DFT results

According to r2SCAN, Ca2VO4Cl [Pbcm, #57] (at 300 K) has a κL of 2.1 W/(m·K), a phonon thermal conductivity of the isotopically pure crystal of 2.1 W/(m·K), a lattice thermal conductivity of a polycrystal with 100 nm grains of 1.9 W/(m·K), a lattice thermal diffusivity (D_lat) of 0.98 mm²/s, a constant-volume heat capacity of 2.12 MJ/(m³ K) and a heat-capacity-weighted anharmonic linewidth (% of frequency) of 3.2. According to r2SCAN+U, MgMn2(PO4)2 [P-1] (at 600 K) has a κL of 2.4 W/(m·K), a phonon thermal conductivity of the isotopically pure crystal of 2.4 W/(m·K), a lattice thermal conductivity of a polycrystal with 100 nm grains of 2.1 W/(m·K), a lattice thermal diffusivity (D_lat) of 0.80 mm²/s, a constant-volume heat capacity of 3.00 MJ/(m³ K) and a heat-capacity-weighted anharmonic linewidth (% of frequency) of 5.9. At the r2SCAN level, Tb3NS3 [Pnma, #62] (at 300 K) shows an a-axis lattice thermal conductivity of 2.0 W/(m·K), a lattice thermal conductivity along the b axis of 4.5 W/(m·K) and a κL along c of 1.3 W/(m·K). According to r2SCAN, K2PbO3 [P63/mcm, #193] (at 300 K) has a κL of 3.6 W/(m·K), a phonon thermal conductivity of the isotopically pure crystal of 3.6 W/(m·K), a lattice thermal conductivity of a polycrystal with 100 nm grains of 2.6 W/(m·K), a lattice thermal diffusivity (D_lat) of 1.6 mm²/s, a constant-volume heat capacity of 2.24 MJ/(m³ K) and a heat-capacity-weighted anharmonic linewidth (% of frequency) of 2.6.